Computed values

crystal & symmetry & system & theory & remark & result \\
\hline
α-gallium mononitride & - & Li-F pair (Li$_{\mathrm{Ga}}$–F$_{\mathrm{i}}$), charge -2, spin 1/2, about Cs symmetry, nucleus: N with 4 Ga at 1.93 to 1.97 Å, 2.76 Å from the atom with the most spin & DD-PBE0 on HSE06 geometries & - & isotropic hyperfine parameter A$_{iso}$ of ¹⁴N 12.8 MHz; nitrogen-14 anisotropic hyperfine parameter (A∥ − a)/2 3.75 MHz; ¹⁴N nuclear quadrupole coupling constant 0.19 MHz; ∫(ρ↑ − ρ↓) dV over the atom's Voronoi cell 0.068 electrons \\
wurtzite aluminium nitride & - & Co-for-Al substitution, charge -2, spin 1, about C1 symmetry, nucleus: N with 4 Al at 1.88 to 1.90 Å, 3.14 Å from the atom with the most spin & HSE06 & - & isotropic hyperfine parameter A$_{iso}$ of ¹⁴N 2.01 MHz; nitrogen-14 anisotropic hyperfine parameter (A∥ − a)/2 0.39 MHz; ¹⁴N nuclear quadrupole coupling constant -0.07 MHz; ∫(ρ↑ − ρ↓) dV over the atom's Voronoi cell 0.011 electrons; s-projected spin magnetization within the atom's PAW sphere 0.001 electrons; p contribution to the site's PAW-sphere spin magnetisation 0.006 electrons \\
orthorhombic disilicon dinitride oxide (Si$_{2}$N$_{2}$O) & Cmc2$_{1}$ & B-N pair (B$_{\mathrm{Si}}$–N$_{\mathrm{O}}$), charge -1, spin 1/2, about C1 symmetry, nucleus: N with 1 B at 1.60 Å and 2 Si at 1.70 to 1.71 Å, 2.43 Å from the atom with the most spin & HSE06 & - & isotropic hyperfine parameter A$_{iso}$ of ¹⁴N 15.7 MHz; nitrogen-14 anisotropic hyperfine parameter (A∥ − a)/2 3.22 MHz; ¹⁴N nuclear quadrupole coupling constant -2.22 MHz; quadrupole asymmetry parameter 0.23; ∫(ρ↑ − ρ↓) dV over the atom's Voronoi cell 0.059 electrons; s-projected spin magnetization within the atom's PAW sphere 0.006 electrons \\
h-boron nitride & P6$_{3}$/mmc & Mg-Mg pair (Mg$_{\mathrm{B}}$–Mg$_{\mathrm{B}}$), at the measured lattice, charge -1, spin 1/2, about C1 symmetry, nucleus: N with 3 B at 1.41 to 1.48 Å, 2.42 Å from the atom with the most spin & HSE06 & this charge is never the stable one & isotropic hyperfine parameter A$_{iso}$ of ¹⁴N 6.42 MHz; nitrogen-14 anisotropic hyperfine parameter (A∥ − a)/2 1.63 MHz; ¹⁴N nuclear quadrupole coupling constant 0.55 MHz; quadrupole asymmetry parameter 0.21; ∫(ρ↑ − ρ↓) dV over the atom's Voronoi cell 0.022 electrons; s-projected spin magnetization within the atom's PAW sphere 0.002 electrons \\
β-trisilicon tetranitride & - & vanadium-for-Si substitution, charge 0, spin 1/2, about Cs symmetry, nucleus: N with 3 Si at 1.73 to 1.74 Å, 4.22 Å from the atom with the most spin, mean of 2 alike & DD-PBE0 on HSE06 geometries & - & isotropic hyperfine parameter A$_{iso}$ of ¹⁴N 0.73 MHz; nitrogen-14 anisotropic hyperfine parameter (A∥ − a)/2 0.12 MHz; ¹⁴N nuclear quadrupole coupling constant -2.34 MHz; ∫(ρ↑ − ρ↓) dV over the atom's Voronoi cell 0.001 electrons \\
orthorhombic hafnium(IV) oxide (HfO$_{2}$) & Pca2$_{1}$ & N-N pair (N$_{\mathrm{O}}$–N$_{\mathrm{O}}$), charge +1, spin 1/2, on the O site with 3 Hf at a mean 2.10 Å and the O site with 3 Hf at a mean 2.10 Å, about C1 symmetry, nucleus: N with 1 N at 1.37 Å and 4 Hf at 2.17 to 2.90 Å, part of the defect, 1.37 Å from the atom with the most spin & PBEsol on HSE06 geometries & the electron may be partly the host's own & isotropic hyperfine parameter A$_{iso}$ of ¹⁴N 2.32 MHz; nitrogen-14 anisotropic hyperfine parameter (A∥ − a)/2 14.0 MHz; ∫(ρ↑ − ρ↓) dV over the atom's Voronoi cell 0.285 electrons \\